| compound | system | theory | remark | ΔH(298 K) relative to separated reactants [kJ mol⁻¹] |
|---|---|---|---|---|
| an intermediate of the gas-phase ligand exchange AlCl3 + Al(N(CH3)2)3 → Al(N(CH3)2)Cl2 + Al(N(CH3)2)2Cl | singlet, with both the old and the new bonds | ωB97M-V//ωB97X-D3(BJ) | not checked against measurements | -208.7 |
| intermediate species in the formation of OsH(O)3(BH2O) from OsO4 and BH3 by gas-phase addition | total spin 0, having both the existing and the new bonds | r2SCAN-D4//ωB97X-D3(BJ) | not checked against measurements | -48.2 |